DFT results

When a surface Zn atom (bonded to 3 O, and to Xe of the adsorbate; 1.9 Å below the adsorbate-free surface's top heavy atom) beside reacted XeF2 (split into Xe (on Zn) and 2 × F (on Ga)) on bare amorphous InGaZnO4 substrate (surface concentration Γ = 0.86 nm⁻²) is calculated with r²SCAN ΔSCF on r²SCAN+rVV10 geometries (remark: its lab check passed, but had no case like this; one small patch, and a learned potential made the glass; other products may be lower), the Zn 2p3/2 relative binding energy (substrate line set to zero) is 0.58 eV, the Zn 2p3/2 BE shift from the substrate line (initial-state part only) is 0.48 eV and the ΔBE_final(Zn 2p3/2) vs. substrate peak is 0.10 eV.
We ran r²SCAN ΔSCF on r²SCAN+rVV10 geometries on a surface Zn atom (bonded to 3 O, and to N of the adsorbate; 1.1 Å below the adsorbate-free surface's top heavy atom) beside the adsorbed product of the step O-H* + Zr(NMe2)4 → O-Zr(NMe2)3* + HNMe2 on hydroxylated wurtzite ZnO(0001) (5.6 bridging OH/nm²) (surface concentration Γ = 0.92 nm⁻²) (remark: its lab check passed, but had no case like this; the slab has an unscreened polarization field; the slab's own field lowers the top's lines by roughly 0.2 eV against the substrate's; the product may have lower forms) and found that its Zn 2p3/2 relative binding energy (substrate line set to zero) is 0.16 eV and its Zn 2p3/2 BE shift from the substrate line (initial-state part only) is 0.20 eV.